Simulation summary

According to AFQMC on cohesion (with the RPA's size correction), zincblende AlP [F-43m] has an atomisation energy per atom calculated with AFQMC of 4.31 eV atom⁻¹ and a fraction of the cohesive energy due to electron correlation of 38 %. Measurements on it find a cohesive energy of 198 kcal/mol (zincblende). According to r2SCANh, spinel ZnIn2O4 [Fd-3m] has a theoretical electronic band gap of 2.81 eV. According to diffusion Monte Carlo on cohesion (with LDA's fixed nodes), α-As2Te3 [C2/m] has a DMC atomization energy per atom of 2.592 eV atom⁻¹. Measurements on it find a cohesive energy of 2.64 eV per atom (heats of formation). According to DFT-r2SCAN, FeSi2 [Cmce] has a magnetization M of 0.00 μB/atom.